Simulation summary

We ran LDA + Landauer transport on the F-decorated interface (7.8 F/nm²) between two B20 CoSi(001) crystals (listed from the bottom up, close-packed rows parallel) (remark: the same calculation in r2SCAN missed its lab check on sharp joins of pure metals; an idealized interface; sensitive to the cell, as the crystal has few channels; its magnetic state is unsure) and found that its area-normalized resistance is 50.6 fΩ m², its average reflection probability R is 79.8 % and its G/A (Landauer) is 0.01577 ×10¹⁵ S/m².

We ran PBEsol + Landauer transport on the fcc Ir(111) / ~10 Å melt-quenched Ti2ON / fcc Ir(111) junction (the lowest in energy of 3 small samples, listed from the bottom up, close-packed rows parallel, the two leads aligned) (remark: the same calculation in r2SCAN missed its lab check on sharp joins of pure metals; a learned potential made the glass; its magnetic state is unsure) and found that its area-normalized resistance is 5.09 fΩ m², its average reflection probability R is 90.8 % and its G/A (Landauer) is 0.1784 ×10¹⁵ S/m².

We ran PBEsol + Landauer transport on the Σ83 (119)[1-10] symmetric tilt grain boundary in fcc Al (remark: the same calculation in r2SCAN missed its lab check) and found that its area-normalized resistance is 0.266 fΩ m², its average reflection probability R is 29.0 % and its G/A (Landauer) is 1.091 ×10¹⁵ S/m².

We ran PBEsol + Landauer transport on the CsCl-type IrAl(110) / C11b WSi2(110) junction (listed from the bottom up, matched at 11:8 surface cells, strained by up to 1.9%, each crystal's close-packed rows turned from the last one's by 13°) (remark: the same calculation in r2SCAN missed its lab check on sharp joins of pure metals; an idealized interface; sensitive to the cell, as the crystal has few channels) and found that its area-normalized resistance is 20.1 fΩ m², its average reflected fraction of electrons incident from the lower IrAl crystal is 88.2 %, its R̄ for electrons incident from the upper WSi2 is 70.6 % and its G/A (Landauer) is 0.03952 ×10¹⁵ S/m².

When the fcc Rh Σ9[1-10](221) STGB is calculated with LAK + Landauer transport (remark: the same calculation in r2SCAN missed its lab check), the area-normalized resistance is 0.398 fΩ m², the average reflection probability R is 47.6 % and the G/A (Landauer) is 1.195 ×10¹⁵ S/m².

We ran r2SCAN + Landauer transport on the (11-25) twin boundary of MoP with the WC structure (remark: this method missed its lab check on pure metals' clean boundaries; may not be converged) and found that its area-normalized resistance is 1.84 fΩ m², its average reflection probability R is 57.2 % and its G/A (Landauer) is 0.3114 ×10¹⁵ S/m².

When the B-intercalated hcp Ru(0001) / hcp Ru(0001) junction at 7 B atoms per nm² (listed from the bottom up, close-packed rows parallel) is calculated with PBEsol + Landauer transport (remark: the same calculation in r2SCAN missed its lab check on sharp joins of pure metals; an idealized interface), the area-normalized resistance is 0.498 fΩ m², the average reflection probability R is 45.7 % and the G/A (Landauer) is 0.9174 ×10¹⁵ S/m².

We ran PBEsol + Landauer transport on the Σ3 (55-1)/(117)[1-10] asymmetric tilt grain boundary in bcc Mo (remark: the same calculation in r2SCAN missed its lab check) and found that its area-normalized resistance is 0.884 fΩ m², its average probability that an electron coming from the (55-1) grain is reflected is 51.1 %, its average probability that an electron coming from the (117) grain is reflected is 53.5 % and its G/A (Landauer) is 0.5918 ×10¹⁵ S/m².